DFT results

Within r2SCAN, a rhombohedral Cu₄Al₃(112̄0) slab (space group R3m) (4.1 Å thick film) (remark: doubtful) is found to have a density of states within about 0.2 eV of the Fermi level of 0.340 states/eV per atom.
A (001)-cut slab of CrPd₄ (about 8 Å thick, with molybdenum in place of the outermost chromium) was studied in PBEsol, where its density of states within about 0.2 eV of the Fermi level equals 1.001 states/eV per atom, its spin polarisation near the Fermi level equals 9.53 % and its largest spin moment on one atom equals 3.082 μB.